Simulation summary

r2SCAN+rVV10 gives the band of the Si-O stretch of OH bonded to Si (mixed with the bend of OH bonded to Si; the lower in wavenumber of 2 such; one mode per cell) at the reacting site after the step O-HfCl2(OH)* + H2O → O-HfCl(OH)2* + HCl (earlier: HfCl4 binds at O-H and loses Cl as HCl, then H2O replaces the grafted group's Cl with OH, releasing HCl) on hydroxylated (101) face of α-cristobalite SiO2 with 4.9 OH nm⁻² present as single silanols (1.6 nm² cell) (remark: the product may have lower forms) a mean length of the stretching bonds of 1.614 Å, a Cartesian force constant between the bond's two atoms (along the bond) of 28.0 eV/Å² and a share of the named motion in the band of 46 %.